Calculations on BeSe2 (Pa-3) (at 2 GPa) with PBEsol+D3 yield an enthalpy relative to the Pnnm phase of -43.12 meV atom⁻¹.